According to r²SCAN, Ga2Ba3GeSi (space group C2/c) has an average nearest-neighbor distance around Ga (CN = 3) of 2.530 angstrom.